Calculated properties

PBEsol run on orthorhombic ZnZrSb2 in Amm2, orthorhombic (remark: without LO-TO splitting) finished: highest zone-center phonon frequency = 223 cm⁻¹
PBEsol run on Sb2CrO2Te3 in I4/mmm (remark: without LO-TO splitting) finished: highest zone-center phonon frequency = 362 cm⁻¹
r²SCAN+D3(BJ)-ATM run on Li6SbO5I in F-43m, on the lattice of Li6PO5I (remark: without LO-TO splitting) finished: highest zone-center phonon frequency = 797 cm⁻¹
r2SCAN run on trigonal Al4In2N5P in P3m1, trigonal, at the lattice parameters of Ga2Al4N5P (remark: without LO-TO splitting) finished: highest zone-center phonon frequency = 903 cm⁻¹
LDA run on orthorhombic BiN2F5 in Immm, orthorhombic, +2.4% shear deformation between [010] and [100] (remark: doubtful: it relaxed to a cell whose proportions differ from the given one's by over 8%; without LO-TO splitting) finished: highest zone-center phonon frequency = 2304 cm⁻¹
PET-OMAD-S (machine-learned potential) run on cubic GaAuTi in F-43m, cubic (remark: without LO-TO splitting) finished: highest zone-center phonon frequency = 233 cm⁻¹
SevenNet-0 (machine-learned potential) run on tetragonal LiRbH2Cl4 in I422, tetragonal (remark: without LO-TO splitting) finished: highest zone-center phonon frequency = 854 cm⁻¹
BEEF-vdW run on cubic HgO2 in Pa-3, cubic, external pressure of 5 GPa (remark: without LO-TO splitting) finished: highest zone-center phonon frequency = 768 cm⁻¹
r2SCAN run on monoclinic VZn4PN6 in Cm, monoclinic (remark: without LO-TO splitting) finished: highest zone-center phonon frequency = 922 cm⁻¹
PET-OMAD-S (machine-learned potential) run on InAl3P3Sb in Pmm2 (remark: without LO-TO splitting) finished: highest zone-center phonon frequency = 414 cm⁻¹
Stillinger-Weber (force field) run on trigonal Zn4SSe3 in P3m1, trigonal, external pressure of 1.5 GPa (remark: without LO-TO splitting) finished: highest zone-center phonon frequency = 448 cm⁻¹
r²SCAN+rVV10 run on trigonal PtWS3Te in P3m1, trigonal, at the lattice parameters of VPtS3Te (remark: without LO-TO splitting) finished: highest zone-center phonon frequency = 344 cm⁻¹
r2SCAN run on tetragonal Al6Co4NbTa in I4/mmm, tetragonal, (100) plane strained biaxially by +0.5% (remark: without LO-TO splitting) finished: highest zone-center phonon frequency = 403 cm⁻¹
HSE06+D3(BJ) run on monoclinic ZrHf2S2Se4 in C2/m, monoclinic, (001) plane strained biaxially by -1% (remark: without LO-TO splitting) finished: highest zone-center phonon frequency = 324 cm⁻¹
PET-OMat-S (machine-learned potential) run on Li2CdSiSe4 in I-4, -2.4% uniaxial strain along [100], other dimensions held (remark: without LO-TO splitting) finished: highest zone-center phonon frequency = 403 cm⁻¹
r²SCAN+D4 run on orthorhombic AuNaRbSb in Ama2, orthorhombic (remark: without LO-TO splitting) finished: highest zone-center phonon frequency = 183 cm⁻¹
PBEsol run on cubic Rh3Ti in Pm-3m, cubic, uniaxially strained by +1.5% along [111] (remark: without LO-TO splitting) finished: highest zone-center phonon frequency = 229 cm⁻¹
HSEsol run on cubic AuKCs2F6 in Fm-3m, cubic, at the lattice parameters of Cs2KCuF6 (remark: doubtful: the cells may be in different spin or electronic states, so their differences needn't come from the stated change; without LO-TO splitting) finished: highest zone-center phonon frequency = 546 cm⁻¹
PET-MAD-S 1.6 (machine-learned potential) run on hexagonal Zn3Pt2Sr in P6/mmm, hexagonal, +2.25% shear deformation between [11-20] and [1-100] (remark: without LO-TO splitting) finished: highest zone-center phonon frequency = 227 cm⁻¹
MACE-MPA-0 (machine-learned potential) run on rhombohedral ZnCuNiSr in R3m, rhombohedral (remark: without LO-TO splitting) finished: highest zone-center phonon frequency = 214 cm⁻¹
r2SCAN run on rhombohedral Al5In2As4P3 in R3m, rhombohedral, (0001) plane strained biaxially by +1% (remark: without LO-TO splitting) finished: highest zone-center phonon frequency = 446 cm⁻¹
LDA run on trigonal CdCa2O3 in P-3m1, trigonal, at the lattice parameters of Ca2MgO3 (remark: without LO-TO splitting) finished: highest zone-center phonon frequency = 573 cm⁻¹
r²SCAN+D4 run on CsAcTeSe in R3m, +1% uniaxial strain along [11-20] (remark: without LO-TO splitting) finished: highest zone-center phonon frequency = 132 cm⁻¹
PBEsol run on TaAuCuZn in F-43m (remark: without LO-TO splitting) finished: highest zone-center phonon frequency = 160 cm⁻¹